Calculated properties

Within r²SCAN+rVV10, tetragonal HoZrSb [I4/mmm] is found to have an occupation n_5d per Ho atom of 2.3, a normalized first moment of the occupied Ho 5d projected density of states about EF of -1.95 eV, an occupation n_4d per Zr atom of 3.2, a normalized first moment of the occupied Zr 4d projected density of states about EF of -1.48 eV, an occupation n_5s per Sb atom of 1.4 and a normalized first moment of the occupied Sb 5s projected density of states about EF of -10.01 eV.